r2SCAN meta-GGA gives the (010) facet of Sr2YRuO6 [#14] (terminated by O over O and Sr) a μ_loc (topmost Ru atoms) of 1.36 μ_B.

r²SCAN+U predicts that the (111) facet of FeF3 [#221] (terminated by half a plane of F over Fe) has a μ_loc (topmost Fe atoms) of 3.78 μ_B.